First-principles data

According to HSE06 hybrid DFT, Si substituting for Zn in ilmenite-type ZnGeO3 in R-3 (1 in 8) has a lattice constant a of 4.950 Å, a lattice constant c of 14.38 Å, a mean distance from the doped site to its 3 nearest neighbours of 1.806 Å and a change in volume per atom of 2.904 %.
According to HSE06 hybrid DFT, the (010) surface of V2Mo13 in P-1 (12.7 Å film) (remark: doubtful: it includes the strain energy of another functional's geometry) has a surface energy of 3.41 J/m².